TiMoSe2Te2 (C2/m) was studied in DFT (LDA) (remark: doubtful: it includes the strain energy of another functional's geometry), where its formation energy per atom equals -0.6 eV per atom.
Within LAK, Ca5Bi2OSe (P4/mmm) (remark: doubtful: it includes the strain energy of another functional's geometry) is found to have a formation energy per atom of -1.7 eV per atom.
Within DFT-r2SCAN, Sr2Mg2SiGe (P2_1/m) is found to have a formation energy per atom of -0.6 eV per atom.
Within LAK, CsIBr6 (P-1) (P-1 before relaxation) (remark: doubtful: it includes the strain energy of another functional's geometry) is found to have a formation energy per atom of -0.8 eV per atom.